{"compound": "Cl2 Mn2 S1", "space_group": "C2/m", "method": "OFR2", "calculated largest spacing between adjacent energy levels near the Fermi level [eV]": 1.790, "calculated energy gap between occupied and unoccupied states [eV]": 1.790}
{"compound": "Al1 Mo2", "space_group": "P-3m1", "method": "LDA", "remark": "doubtful: it includes the strain energy of another functional's geometry", "formation energy from the elements [eV atom⁻¹]": -0.14}
{"compound": "Mg2 Rh1 Sn1", "space_group": "P63/mmc", "system": "point defect Ni_Rh, substitution level 1/8", "method": "BEEF-vdW", "N(E) within ~0.4 eV of EF [states/eV per atom]": 0.347}
{"compound": "F1 H1 Hg1 O1", "space_group": "P212121", "system": "point defect Sb_Hg, substitution level 1/8", "method": "rev-vdW-DF2", "calculated largest spacing between adjacent energy levels near the Fermi level [eV]": 1.466, "calculated energy gap between occupied and unoccupied states [eV]": 0.000}